Calculated properties

compound, symmetry, system, method, remark, result
RhLaGe3, "I4mm, #107", -, PBEsol, -, density of states within about 0.4 eV of the Fermi level 0.320 states/eV per atom
rocksalt TiN, "Fm-3m, #225", "neutral O interstitial (O_{i}), 32-atom cell", r2SCAN, -, density of states within about 0.4 eV of the Fermi level 0.420 states/eV per atom
Zr2Co2In, P4/mbm, "Na substituting for Zr, 25% Na", PBE, -, density of states within about 0.4 eV of the Fermi level 1.016 states/eV per atom; spin polarisation near the Fermi level -12.00 %; net spin moment of the cell 1.033 μB; largest spin moment on one atom 0.653 μB
FeMn3NbTi, "Cmc2_1, #36", -, LDA, -, density of states within about 0.4 eV of the Fermi level 1.381 states/eV per atom; energy of mixing from TiNbFe4 and TiNbMn4 in the P63mc structure -1.149 meV/atom
MoReS2Se2, "C2/m, #12", "Sb replacing Se (SbSe) (next to 1 Mo and 2 Re), 25% Sb", PBEsol, -, density of states within about 0.4 eV of the Fermi level 0.259 states/eV per atom
Co2Sr2O5, "P4/mmm, #123", -, WC, doubtful, density of states within about 0.4 eV of the Fermi level 0.545 states/eV per atom; spin polarisation near the Fermi level -82.41 %
TiLaSi2, "Pmc2_1, #26", -, RPBE, -, density of states within about 0.4 eV of the Fermi level 0.806 states/eV per atom
Ti3Zr2HfN6, "P3m1, #156", "O replacing N (ON) (site 2 of 6), 16.7% O", PW91, -, density of states within about 0.4 eV of the Fermi level 0.405 states/eV per atom
Zr8C3N5, "Cmm2, #35", "Nb replacing Zr (NbZr) (site 2 of 4), 12.5% Nb", PBE, -, density of states within about 0.4 eV of the Fermi level 0.283 states/eV per atom
Zn2SrSb2, "P-3m1, #164", -, WC, -, density of states within about 0.4 eV of the Fermi level 0.045 states/eV per atom
NbMoS2Se2, "P-6m2, #187", -, PBE+D3(BJ), -, density of states within about 0.4 eV of the Fermi level 0.397 states/eV per atom
ordered In0.75Ga0.25As0.5Sb0.5, "Pm, #6", -, PBEsol+D3(BJ), -, density of states within about 0.4 eV of the Fermi level 0.393 states/eV per atom
ordered Hf0.5Zr0.5N, "P-6m2, #187", "Se replacing N (SeN), 25% Se", rSCAN, -, density of states within about 0.4 eV of the Fermi level 0.407 states/eV per atom
Si6C5Ge, "Cm, #8", -, PBE, -, density of states within about 0.4 eV of the Fermi level 0.104 states/eV per atom
PbGe3, "P-4m2, #115", "neutral missing Pb atom (VPb), 32-atom cell", LDA, -, density of states within about 0.4 eV of the Fermi level 0.243 states/eV per atom
InMg5, "P-62m, #189", "neutral In antisite on the Mg site (InMg) (next to 2 In and 10 Mg), 36-atom cell", PBE, -, density of states within about 0.4 eV of the Fermi level 0.358 states/eV per atom